First-principles data

We ran HSE06 on the point defect In(Al) in Cu2Sb-type MnAlGe (P4/nmm) (1/8 substitution) (remark: doubtful) and found that its substitution energy is 0.4 eV.
When the point defect In(Sn) (6-fold site) in CaSn₂ (R-3m) (dopant: In, 25%) is calculated with HSE06, the electronic density of states near the Fermi level (within about 0.4 eV) is 0.307 states/eV per atom.
When Zn substituting for In (11-fold site) in Cu2In3 (P-3m1) (1 in 18) is calculated with HSE06, the electronic density of states near the Fermi level (within about 0.4 eV) is 0.290 states/eV per atom.
We ran PBEsol on the point defect Nᵢ⁰ in Mn₂AuC (P6₃/mmc) (32-atom supercell) and found that its electronic density of states near the Fermi level (within about 0.4 eV) is 0.646 states/eV per atom, its spin polarisation of the electronic states near the Fermi level is -3.80 %, its total magnetic moment per cell is 35.02 Bohr magnetons and its largest on-site spin moment is 2.227 Bohr magnetons.